Simulation summary

Formula  Space group  Method  Result
Ca3Pt2Ag  P4/mmm  r²SCAN  average Ca Bader charge 1.36 e; average Pt Bader charge -1.53 e; average Ag Bader charge -1.02 e
YRuIrGa2 intermetallic  I-4m2  r²SCAN  average Y Bader charge 1.85 e; average Ru Bader charge -0.74 e; average Ir Bader charge -1.31 e; average Ga Bader charge 0.10 e
C28H14Cl2N4  P-1  r2SCAN+rVV10  average C Bader charge 0.16 e; average H Bader charge 0.09 e; average N Bader charge -1.33 e; average Cl Bader charge -0.19 e
Ba4Mg3Au2 intermetallic  C2/m  r²SCAN  average Ba Bader charge 0.89 e; average Mg Bader charge 0.42 e; average Au Bader charge -2.40 e
Ca4Pt3Ag intermetallic  Pmm2  r²SCAN  average Ca Bader charge 1.38 e; average Pt Bader charge -1.52 e; average Ag Bader charge -0.94 e
Zr6CCl14  Cmce  r²SCAN  average Zr Bader charge 1.99 e; average C Bader charge -2.42 e; average Cl Bader charge -0.68 e
TiRh3Ga2 intermetallic  Cmmm  r²SCAN  average Ti Bader charge 1.54 e; average Rh Bader charge -0.86 e; average Ga Bader charge 0.53 e
Ni7Ir3 intermetallic  C2/m  r²SCAN  average Ni Bader charge 0.20 e; average Ir Bader charge -0.47 e
calcium gold germanide Ca2AuGe3  Fmmm  r²SCAN  average Ca Bader charge 1.43 e; average Au Bader charge -1.11 e; average Ge Bader charge -0.59 e
L10 VRh  -  r²SCAN  average V Bader charge 1.03 e; average Rh Bader charge -1.03 e
ordered Fe7Ga0.5Al0.5  Cmmm  r²SCAN  average Fe Bader charge -0.09 e; average Ga Bader charge -0.15 e; average Al Bader charge 1.37 e
barium cobalt silicide BaCo2Si2  I4/mmm  r²SCAN  average Ba Bader charge 1.24 e; average Co Bader charge -0.59 e; average Si Bader charge -0.02 e
C8H12FNO4S  P-1  r2SCAN+rVV10  average C Bader charge 0.25 e; average H Bader charge 0.17 e; average O Bader charge -1.30 e; average N Bader charge -1.29 e; average S Bader charge 3.20 e; average F Bader charge -0.72 e
ScMgNiPt intermetallic  F-43m  r²SCAN  average Sc Bader charge 1.61 e; average Mg Bader charge 1.59 e; average Ni Bader charge -0.93 e; average Pt Bader charge -2.27 e
K3ZnIn3Br8  R-3m  r2SCAN+rVV10  average K Bader charge 0.84 e; average Zn Bader charge 1.11 e; average In Bader charge 0.72 e; average Br Bader charge -0.72 e
KTiS2  R-3m  r²SCAN  average K Bader charge 0.79 e; average Ti Bader charge 1.74 e; average S Bader charge -1.27 e